First-principles data

Task: estimate the r2SCAN+rVV10 result for Ru(EtCp)2 adsorbed on bare Ti (0001) (undissociated, 0.84 molecules/nm²) (remark: this method missed its lab check; partly dissociated, with a bond stretched by over 18%; may include a change of the slab's magnetic state; the slab's magnetism is unchecked; the slab's magnetism is probably much exaggerated; at best metastable, as a reacted form is lower in r2SCAN+rVV10).
Answer: E_slab+ads − E_slab − E_ads,free -5.00 eV

Task: estimate the rev-vdW-DF2 result for adsorbed HCN on Al-terminated Ni2Al3(10-11) (remark: this method missed its lab check).
Answer: chemisorption or physisorption energy (negative if bound) -2.47 eV and formation energy (gas-phase references: CH4, NH3, H2) 0.74 eV

Task: estimate the rev-vdW-DF2 result for Si3H8 adsorbed on the Si-terminated CoSi2(111) surface pre-covered by 9.0 Cl nm⁻² (periodic surface cell of 1.12 square nanometres) (remark: this method missed its lab check on clean surfaces; the surface itself rearranges; may include a further rebuilding of the surface).
Answer: chemisorption or physisorption energy (negative if bound) -0.37 eV and adsorption energy relative to that on the clean surface (positive = destabilized) 0.15 eV

Task: estimate the r2SCAN+rVV10 result for MeOH adsorbed on fluorinated rutile GeO2(110), with 5.6 terminal F and 5.6 bridging F per nm² (coverage 0.93 per nm², intact) (remark: not checked against measurements; the gap nearly closes, so it's sensitive to the cell and method; depends on the slab's thickness).
Answer: E_slab+ads − E_slab − E_ads,free -0.45 eV

Q: What does r2SCAN+rVV10 give for Hf(NMe2)4 adsorbed on hydroxylated MgO(111), with 13.1 bridging OH per nm² (undissociated, 1.09 molecules/nm²) (remark: not checked against measurements)?
A: The E_slab+ads − E_slab − E_ads,free is -1.07 eV.

Q: What does ωB97M-V//r2SCAN+rVV10 give for TiF4(ads) on bare monoclinic-phase HfO2(-111) (undissociated, 0.76 molecules/nm²) (remark: not checked against measurements)?
A: The E_slab+ads − E_slab − E_ads,free is -3.08 eV.

Q: What does RPBE//rev-vdW-DF2 give for Ru(acac)3 adsorbed on Al-terminated RuAl(100) precovered with 14.9 Al per nm² (1.61 nm² cell, acac: acetylacetonate) (remark: the same calculation in rev-vdW-DF2 missed its lab check on clean surfaces; the layer is metastable)?
A: The chemisorption or physisorption energy (negative if bound) is -0.79 eV.

Q: What does rev-vdW-DF2 give for CO2 on CO/Ir(111) at a precoverage of 3.9 CO/nm² (periodic surface cell of 1.03 square nanometres) (remark: this method missed its lab check on clean surfaces)?
A: The chemisorption or physisorption energy (negative if bound) is -0.18 eV and the adsorption energy relative to that on the clean surface (positive = destabilized) is -0.01 eV.

Task: estimate the r2SCAN+rVV10 result for hexafluoroacetylacetone in its enol form on a pristine In0.5Ga0.5As(110) surface (undissociated, 0.69 molecules/nm²) (remark: this method missed its lab check; the alloy is an ordered stand-in).
Answer: E_slab+ads − E_slab − E_ads,free -1.13 eV

Q: What does ωB97M-V//r2SCAN+rVV10 give for O3/α-quartz SiO2(10-10) with 7.6 vicinal Si–OH groups per nm² (undissociated, 0.76 molecules/nm²) (remark: the same calculation in r2SCAN+rVV10 missed its lab check)?
A: The E_slab+ads − E_slab − E_ads,free is -0.25 eV.

Q: What does rev-vdW-DF2 give for RuCl4 adsorbed on Ru(0001) precovered with 7.9 NH per nm² (1.02 nm² cell) (remark: this method missed its lab check on clean surfaces)?
A: The chemisorption or physisorption energy (negative if bound) is -4.76 eV.

Task: estimate the r2SCAN+rVV10//rev-vdW-DF2 result for SiH3N(CH3)2 adsorbed on (111)-oriented, Ni/Si-terminated NiSi after prior adsorption of 2.6 PF3 per nm² (periodic surface cell of 1.16 square nanometres) (remark: the same calculation in rev-vdW-DF2 missed its lab check on clean surfaces; the layer rearranges into a higher form than its reference, and a lower one may exist; an adsorbed state may be short-lived).
Answer: chemisorption or physisorption energy (negative if bound) -1.42 eV

Task: estimate the rev-vdW-DF2 result for RhCl(CO)2 on Al/Rh-terminated RhAl(110) with 15.8 preadsorbed Rh atoms per nm² (periodic surface cell of 1.01 square nanometres) (remark: this method missed its lab check on clean surfaces; the surface itself rearranges).
Answer: chemisorption or physisorption energy (negative if bound) -4.02 eV

Task: estimate the ωB97M-V//r2SCAN+rVV10 result for Ta(NtBu)(NEt2)3 adsorbed on bare Si0.5Ge0.5(100), with buckled dimers (p(2×2)) (undissociated, 0.41 molecules/nm²) (remark: the same calculation in r2SCAN+rVV10 missed its lab check; partly dissociated, with a bond stretched by over 18%; one random arrangement of the alloy).
Answer: E_slab+ads − E_slab − E_ads,free -2.93 eV

Task: estimate the r2SCAN+rVV10//rev-vdW-DF2 result for surface-bound Al(N(CH3)2)F2 on NiAl (100), Al-terminated (remark: the same calculation in rev-vdW-DF2 missed its lab check).
Answer: chemisorption or physisorption energy (negative if bound) -3.38 eV and formation energy relative to Al(s), CH4(g), NH3(g), HF(g) and H2(g) -4.17 eV

Task: estimate the RPBE-D3//r2SCAN+rVV10 result for HNMe2 adsorbed on hydroxylated monoclinic ZrO2(-111), with 2.3 terminal OH, 2.3 bridging OH and 2.3 H2O per nm² (coverage 0.75 per nm², intact) (remark: not checked against measurements).
Answer: E_slab+ads − E_slab − E_ads,free -1.10 eV

Q: What does rev-vdW-DF2 give for SiH4 adsorbed on a PtSi(011) slab (axes b < a < c), Si-terminated and precovered with 6.3 Cl per nm² (periodic surface cell of 1.58 square nanometres) (remark: this method missed its lab check on clean surfaces)?
A: The chemisorption or physisorption energy (negative if bound) is -0.18 eV and the adsorption energy relative to that on the clean surface (positive = destabilized) is 0.04 eV.

Q: What does RPBE-D3//r2SCAN+rVV10 give for SiH2Cl2 adsorbed on fluorinated wurtzite ZnO(0001), with 5.6 bridging F per nm² (coverage 0.92 per nm², intact) (remark: not checked against measurements; the slab has an unscreened polarization field; at best metastable, as a reacted form is lower in r2SCAN+rVV10; a bond of the surface opens)?
A: The E_slab+ads − E_slab − E_ads,free is -0.90 eV.

Q: What does r2SCAN+rVV10 give for CoCp(CO)2 adsorbed on bare hexagonal La2O3(0001) (undissociated, 0.83 molecules/nm²) (remark: not checked against measurements)?
A: The E_slab+ads − E_slab − E_ads,free is -1.15 eV.

Task: estimate the r2SCAN+rVV10 result for MoO2Cl2 on AlN(0001) terminated by a 3:1 mix of OH and H2O on the top Al atoms (undissociated, 1.00 molecules/nm²) (remark: not checked against measurements; the slab has an unscreened polarization field; the surface is metastable, as it has a lower form).
Answer: E_slab+ads − E_slab − E_ads,free -0.95 eV

Task: estimate the optB88-vdW//rev-vdW-DF2 result for SiH3CH3* on Si-terminated NiSi2(111) precovered with 15.6 Si*/nm² (periodic surface cell of 1.15 square nanometres) (remark: the same calculation in rev-vdW-DF2 missed its lab check on clean surfaces).
Answer: chemisorption or physisorption energy (negative if bound) -0.30 eV and adsorption energy relative to that on the clean surface (positive = destabilized) 0.04 eV

Task: estimate the rev-vdW-DF2 result for AlH3(N(CH3)3) adsorbed on Al-terminated θ-CuAl2(001) precovered with 0.5 iPr-amd per nm² (1.83 nm² cell, iPr-amd: N,N'-diisopropylacetamidinate) (remark: this method missed its lab check on clean surfaces).
Answer: chemisorption or physisorption energy (negative if bound) -1.65 eV

Q: What does r2SCAN+rVV10//rev-vdW-DF2 give for TaBr5 adsorbed on the Al-terminated Al3Ta(110) surface pre-covered by 17.9 Ta nm⁻² (periodic surface cell of 1.4 square nanometres) (remark: the same calculation in rev-vdW-DF2 missed its lab check on clean surfaces; an adsorbed state may be short-lived; it may split as it lands)?
A: The chemisorption or physisorption energy (negative if bound) is -8.13 eV and the adsorption energy relative to that on the clean surface (positive = destabilized) is -5.49 eV.

Task: estimate the ωB97M-V//r2SCAN+rVV10 result for Ta(NtBu)(NEt2)3 adsorbed on fluorinated bixbyite Y2O3(111), with 3.1 bridging F per nm² (coverage 0.52 per nm², intact) (remark: not checked against measurements; a bond of the surface opens).
Answer: E_slab+ads − E_slab − E_ads,free -1.96 eV

Task: estimate the optB88-vdW//rev-vdW-DF2 result for SiH3CH3 adsorbed on the Si-terminated NbSi2(10-12) surface pre-covered by 9.1 Cl nm⁻² (periodic surface cell of 1.53 square nanometres) (remark: the same calculation in rev-vdW-DF2 missed its lab check on clean surfaces; the surface itself rearranges; an adsorbed state may be short-lived; the layer has a lower arrangement that the search missed; the search may have missed a lower arrangement of the layer; may include a further rebuilding of the surface).
Answer: chemisorption or physisorption energy (negative if bound) -0.48 eV

Q: What does r2SCAN+rVV10//rev-vdW-DF2 give for AlH(CH3)2 adsorbed on Al/Sc-terminated Al3Sc(111) precovered with 8.6 Br per nm² (1.16 nm² cell) (remark: the same calculation in rev-vdW-DF2 missed its lab check on clean surfaces)?
A: The chemisorption or physisorption energy (negative if bound) is -0.93 eV.

Q: What does optB88-vdW//rev-vdW-DF2 give for Si3H8 on C6H6-covered C54 TiSi2(111) (Si-terminated, initially 1.7 C6H6/nm²) (periodic surface cell of 1.82 square nanometres) (remark: the same calculation in rev-vdW-DF2 missed its lab check on clean surfaces; a pose with a barely broken bond is lower; an adsorbed state may be short-lived; it may split as it lands)?
A: The chemisorption or physisorption energy (negative if bound) is -0.76 eV.

Task: estimate the r2SCAN+rVV10 result for SiMe3(NMe2) adsorbed on bare Au(111) (coverage 0.86 per nm², intact) (remark: this method missed its lab check; the real surface's reconstruction is left out).
Answer: E_slab+ads − E_slab − E_ads,free -1.00 eV

Q: What does rev-vdW-DF2 give for IrCl3 adsorbed on an IrSi(011) slab (axes b < a < c), Si-terminated and precovered with 12.7 H per nm² (periodic surface cell of 1.57 square nanometres) (remark: this method missed its lab check on clean surfaces; it may split as it lands)?
A: The chemisorption or physisorption energy (negative if bound) is -4.10 eV.

Q: What does RPBE//rev-vdW-DF2 give for Cl* on Si-terminated tetragonal WSi2(112) with additional Si preadsorbed at a coverage of 12.1 nm⁻² (periodic surface cell of 1.24 square nanometres) (remark: the same calculation in rev-vdW-DF2 missed its lab check on clean surfaces; the surface itself rearranges)?
A: The chemisorption or physisorption energy (negative if bound) is -2.93 eV and the adsorption energy relative to that on the clean surface (positive = destabilized) is 0.56 eV.

Q: What does RPBE//rev-vdW-DF2 give for MoCp(CO)2(NO) adsorbed on Mo(321) precovered with 10.8 O per nm² (periodic surface cell of 1.67 square nanometres) (remark: the same calculation in rev-vdW-DF2 missed its lab check on clean surfaces)?
A: The chemisorption or physisorption energy (negative if bound) is 0.01 eV.

Q: What does r2SCAN+rVV10//rev-vdW-DF2 give for Sc(Me-amd)Cp2 adsorbed on Sc/Si-terminated ScSi(010) (axes c < a < b) (Me-amd: N,N'-dimethylacetamidinate) (remark: the same calculation in rev-vdW-DF2 missed its lab check; an adsorbate's ring lies on the surface, and has nearly left its metal; some starts fell apart, so it may be short-lived)?
A: The chemisorption or physisorption energy (negative if bound) is -2.67 eV and the formation energy ΔEf with respect to solid scandium and gaseous CH4, NH3 and H2 is 11.60 eV.